Calculated properties

Crystal; Space group; Case; Functional; Remark; Result; experiment
rhombohedral AcBaTe2; R-3m, No. 166; -; r²SCAN; -; net magnetic moment 0.0 μB/atom; -
tetragonal Sn2GaIrAc; P4/nmm, No. 129; spin polarisation off; r²SCAN; -; "density 9.97 g/cm³; cohesive energy 4.65 eV/atom; states at Fermi level 0.359 per eV per atom"; -
tetragonal ThGaTe; P4/nmm, No. 129; -; r2SCAN+rVV10; -; formation energy -0.9 eV/atom; -
MoSe2 doped to 10^20.7 cm⁻³ with niobium and grown at 800 °C with the anion chemical potential a fraction 0.7 of the way from the anion-poor to the anion-rich limit; -; -; VASP (PBEsol); an upper limit; log10 of the compensating charge per cm³ 12; -
orthorhombic Rh2Ba; Imma, No. 74; -; r²SCAN; -; net magnetic moment 0.4 μB/atom; -
CuGaSe2 doped to 10^18 cm⁻³ with sodium and prepared at a growth temperature of 575 °C, a copper share of 1 and an anion share of 1; -; -; HSE (33% exact exchange) defect energies with mass action; -; "log10 of the compensating charge per cm³ 15.61; supersaturation 0.255 eV"; -
tetragonal NiTbBN; P4/nmm, No. 129; -; r²SCAN; -; formation energy -1.2 eV/atom; -
triclinic Nb2Na2Rb6O9; P-1, No. 2; -; r²SCAN; -; volume 20 Å³/atom; -
hexagonal CuBiTe2; P63mc, No. 186; (21-30) facet; r2SCAN+rVV10; -; surface energy 0.4 J/m2; -
ScGaN2; Pmc21; -; HSE06; -; volume 13 Å³/atom; -
tetragonal Mg2BaSi2; I4/mmm, No. 139; (103) facet; PBE; -; work function 3.3 eV; -
orthorhombic ScYS3; Pnma, No. 62; -; r²SCAN; -; "density 3.59 g/cm³; energy above competing phases 11 meV/atom; cohesive energy 5.70 eV/atom"; ScYS3 (orthorhombic, Pna21): density = 3.63 g/cm³ (single crystal, X-ray density)
tetragonal SnSrLi2S4; I-42m, No. 121; -; r²SCAN; -; electronic permittivity by r2SCAN 4.71; -
SnSe, doped with 10^18.15 cm⁻³ Na, grown at 400 °C with anion share 1 and 10^−2.5 bar of hydrogen, annealed at 275 °C; -; -; VASP (PBEsol); an upper limit; log10 of the compensating charge per cm³ 12; -
trigonal Cu2PbSiS4; P3121, No. 152; -; HSE06; -; calculated least direct gap 2.49 eV; -
NiAl (B2) with Al richness of 1; -; -; PBE surface energies in the Wulff construction; -; share of {100} facets 2.36 %; -
Zr3Ru2CuSn3; P-62m; -; r²SCAN; -; net magnetic moment 0.0 μB/atom; -
cubic Pa6La2As7; Fm-3m, No. 225; -; r²SCAN; -; "density 9.01 g/cm³; energy above competing phases 215 meV/atom; cohesive energy 5.49 eV/atom; states at Fermi level 0.97 per eV per atom"; -
tetragonal PbPdHf; P4mm, No. 99; -; r2SCAN+rVV10; -; volume 22 Å³/atom; -
Ni(111)-supported Ni3Ag with an applied strain of +2% at 277 °C; -; -; RPBE; -; "lowest exchange energy with the second layer 1.07 eV; CO adsorption energy -1.47 eV"; -
hexagonal TiCaB4; P6/mmm, No. 191; -; PBE; -; calculated band gap 0.0 eV; -
trigonal SnBaI; P-3m1, No. 164; -; vdW-DF-cx; -; exfoliation energy 11.5 meV/Å²; -
GeSi9C10; Cm; -; r²SCAN; -; net magnetic moment 0.0 μB/atom; -
cation-first MgCdSe2/In2PAs heterojunction with P–Zn pairs at +0.5% substrate strain; -; -; PBEsol; -; size of the barrier's strain 0.0485 %; -
orthorhombic Ir4Th3Ba; Pmmn, No. 59; -; PBE; -; formation energy -0.8 eV/atom; -
hexagonal PdGdCa; P-62m, No. 189; -; PBE; -; "density 6.21 g/cm³; energy above competing phases 73 meV/atom; cohesive energy 3.61 eV/atom; states at Fermi level 1.16 per eV per atom"; -
orthorhombic PaLiO3; Immm, No. 71; (011) facet; r2SCAN+rVV10; -; surface energy 0.6 J/m2; -
zinc-doped GaAs with a dopant concentration of 10^20.2 cm⁻³, annealed at 500 °C after growth at 1000 °C, an anion share of 0.8 and a hydrogen partial pressure of 10^−2 bar; -; -; VASP (PBEsol); -; "log10 of the holes per cm³ 20.20; acceptor level 0.0212 eV; log10 of the compensating charge per cm³ 17.21; supersaturation -0.511 eV"; -
cubic BAs; F-43m, No. 216; -; HSE06+D3; -; calculated band gap 1.8 eV; band gap = 1.81 eV (cubic)
tetragonal Ni2SrGe2; I4/mmm, No. 139; (103) facet, spin polarisation off; r2SCAN+rVV10; -; surface energy 1.1 J/m2; -
monoclinic Ag3CsS2; C2/m, No. 12; -; r²SCAN; -; net magnetic moment 0.0 μB/atom; -
CaY3H11; R3m; -; r²SCAN; -; net magnetic moment 0.0 μB/atom; -